Simulation summary

We ran r²SCAN + harmonic transition-state theory on an O dangling bond (backed by one Si) near the interface of SiO2 on the polar faces of 4H-SiC (3.3 Å into the amorphous SiO2 from interface 1, the Si face, (0001), of 4H-SiC against SiO2, total charge +1, reaction: among the atoms of O-H + H on an anion, a step that breaks Si-C, O-H and O-H and forms C-H and O-H) (remark: one path at one site in one model; a more direct path may be much lower; an end point may not be fully relaxed; more than one step, with one saddle converged; only H's modes are counted; no tunnelling; the same calculation in HSE06 missed its lab check) and found that its kinetic isotope effect on the forward rate, hydrogen over deuterium (at 125 °C) is 4.0 and its kinetic isotope effect on the forward rate, hydrogen over deuterium (at 400 °C) is 2.3.